[HSE] U2O2Te in I4/mmm (remark: doubtful): theoretical band-gap energy = 0.00 eV